First-principles data

DFT-PBEsol run on SnWO5 (Pm) finished: minimum optical phonon frequency ω_min at the Γ point (imaginary modes negative) = -117.5 cm⁻¹
DFT-PBE run on AuGaSeTe, 2D form finished: DOS near EF (about ±0.2 eV) = 0.610 states/eV per atom
DFT-PBEsol run on NbReS4, 2D form, isotropic in-plane strain of +1.6% finished: directional harmonic mean hole mass ⟨1/mh*⟩⁻¹ = 1.461 m_0
DFT-PBE run on Sn2STe (Cm), uniaxial [100] strain of -1% finished: cell volume per atom = 28.8 Å³/atom